Simulation summary

Within PBEsol+SOC, CmPt2 (Fd-3m) (external pressure of 12 GPa) is found to have a magnetic moment of 2.2 μ_B/atom.